β-Ga2O3 (space group C2/m), F on O's site next to Ti on Ga's site, charge +1, spin 1/2, on the O site with 3 Ga at a mean 1.91 Å and the Ga site with 6 O at a mean 2.00 Å, about C1 symmetry, nucleus: Ga with 6 O at 1.93 to 2.09 Å, 3.03 Å from the atom with the most spin
functional: PBEsol on HSE06 geometries
C_Q(⁶⁹Ga): 7.92 MHz
Voronoi atomic spin population ρ: 0.015 electrons

α-gallium(III) nitride, vacancy–In defect pair (V_N–In_Ga), charge 0, spin 1/2, about Cs symmetry, nucleus: Ga with 3 N at 1.93 to 1.97 Å, 3.32 Å from the atom with the most spin, mean of 2 alike
functional: PBEsol on HSE06 geometries
C_Q(⁶⁹Ga): 34.9 MHz
Voronoi atomic spin population ρ: 0.117 electrons